Calculated properties

According to r²SCAN+rVV10, antipolar orthorhombic (Pbca) Hf0.5Zr0.5O2 with Mg on 3.12% of the cation sites and compensating vacancies on 1.56% of the O sites (clamped to the polar phase's (111) plane at -2% biaxial strain, in its own lowest orientation, one quasi-random Zr16Hf15MgO63 cell) has an average AIM (Bader) charge of Mg of 1.76 e, an average AIM (Bader) charge of Hf of 2.72 e, an average AIM (Bader) charge of Zr of 2.69 e and an average AIM (Bader) charge of O of -1.36 e.